Calculated properties

Calculations on ScGe3BiTe6 (R3m) (at 6 GPa) with r²SCAN+rVV10 yield a lattice constant a of 4.041 Å, a lattice constant c of 60.93 Å, a density of 7.154 g/cm³, a mean distance to the nearest neighbour of 2.816 Å, a shortest distance from Ge to its first shell of neighbours of 2.725 Å and a longest distance from Ge to its first shell of neighbours of 2.760 Å.
Calculations on NiAg2In3 (P3m1) with r²SCAN yield a lattice constant a of 3.194 Å, a lattice constant c of 13.42 Å, a density of 8.672 g/cm³ and a mean distance to the nearest neighbour of 2.784 Å.